Compound; Space group; Method; Direct absorption coefficient at 589 nm [per μm]
RbNpCl4; C2/c; r2SCAN+rVV10 shifted to the HSE06 gap; 5.5
Tl2VI4Br2; C2/m, monoclinic; r2SCAN+U+rVV10 shifted to the HSE06 gap; 8.5
Ba2BiO4; C2, monoclinic; r2SCAN shifted to the HSE06 gap; 16